First-principles data

We ran r2SCAN on PdPt₅Ga₂ (Pbam) and found that its interband ε2 (3 eV) is 17 and its interband ε2 (5 eV) is 6.4. When Y₃Ir₄Sn₄ (Immm) is calculated with r2SCAN, the interband ε2 (3 eV) is 11 and the interband ε2 (5 eV) is 9.3. We ran r2SCAN on MnAlP (Pnma) and found that its interband ε2 (0.5 eV) is 17, its interband ε2 (0.75 eV) is 28, its interband ε2 (1 eV) is 32, its interband ε2 (1.25 eV) is 27, its interband ε2 (1.5 eV) is 24 and its interband ε2 (2 eV) is 26. We ran r2SCAN on La₂YRh₄Ge₃ (P4̄m2) and found that its interband ε2 (3 eV) is 17 and its interband ε2 (5 eV) is 7.6.